Calculated properties

compound, case, theory, remark, maximum harmonic vibrational wavenumber [1/cm]
aqueous [Al(C4H4O6)(H2O)4]⁺, "octahedral, singlet, ligand bound by 1 alcohol O and 1 carboxyl O, protonated at alcohol O and carboxyl O; ligand, in any protonation state: L-tartrate", B3LYP-D4/C-PCM with no outer waters, -, 3812
[Ru(C4H4NO2)(H2O)5]²⁺ dissolved in water, "octahedral, doublet, ligand bound by 1 amide N; ligand, in any protonation state: succinimidate", B3LYP-D4/C-PCM with no outer waters, -, 3791
[Ga(C2O4)(H2O)4]⁺(aq), "octahedral, singlet, ligand bound by 2 carboxyl O; ligand, in any protonation state: oxalate", B3LYP-D4/C-PCM with no outer waters, -, 3792
[Ga(C4H4O5)(H2O)3]⁺(aq), "octahedral, singlet, ligand bound by 1 alcohol OH and 2 carboxyl O, protonated at coordinated alcohol O; ligand, in any protonation state: L-malate", B3LYP-D4/C-PCM with no outer waters, -, 3788
[OsO4(OH)2]2- (solvent: water), "dist. oct., spin mult. 1", B3LYP-D4/C-PCM with no outer waters, -, 3794
[Zn(NH3)2(OH)(H2O)2]⁺(aq), "trigonal-bipyramidal coordination, total spin 0", B3LYP-D4/C-PCM with no outer waters, -, 3835
[CuF3(OH)]2- (solvent: water), "square planar, doublet", B3LYP-D4/C-PCM with no outer waters, -, 3796
[PbCl(H2O)3]⁺(aq), "distorted seesaw, singlet", B3LYP-D4/C-PCM with no outer waters, -, 3825
aqueous-phase [Ta(SO4)2(OH)(H2O)3], "dodecahedral, singlet, ligand bound by 4 sulfuryl O; ligand, in any protonation state: sulfate", B3LYP-D4/C-PCM with no outer waters, -, 3793
[Cu(CH4N2S)(H2O)5]²⁺ dissolved in water, "octahedral, doublet, ligand bound by 1 S; ligand, in any protonation state: thiourea", B3LYP-D4/C-PCM with no outer waters, a structure keeps a stray imaginary mode, 3844
aqueous-phase [Co(C2O4)(H2O)4], "octahedral, quartet, ligand bound by 2 carboxyl O; ligand, in any protonation state: oxalate", B3LYP-D4/C-PCM with no outer waters, -, 3828
[HfCl(OH)2(H2O)4]⁺(aq), "pentagonal bipyramidal, S = 0", B3LYP-D4/C-PCM with no outer waters, -, 3844
aqueous-phase [PbF(OH)(H2O)2], "singlet, see-saw structure", B3LYP-D4/C-PCM with no outer waters, -, 3832
[Co(C2H3O2)(H2O)5]⁺(aq), "octahedral, quartet, ligand bound by 1 carboxyl O; ligand, in any protonation state: acetate", B3LYP-D4/C-PCM with no outer waters, -, 3828
aqueous [Pt(C6H5N3)(H2O)3]²⁺, "square planar, singlet, ligand bound by 1 ring N, protonated at ring N; ligand, in any protonation state: benzotriazole", B3LYP-D4/C-PCM with no outer waters, -, 3762
[Ga(C2H3O2)(OH)(H2O)4]⁺(aq), "octahedral, singlet, ligand bound by 1 carboxyl O; ligand, in any protonation state: acetate", B3LYP-D4/C-PCM with no outer waters, -, 3820